Computed values

Crystal, Method, Remark, E_el(TS) − ΣE_el(isolated reactants) for the singlet path [kJ/mol]
formation of Cu(SiH₂Cl)Cl₂ from CuCl and SiH₂Cl₂ by gas-phase oxidative addition, PBE0-D3(BJ) on a saddle from the learned potential OrbMol-v2, not checked against measurements; DFT didn't confirm this saddle, -6.0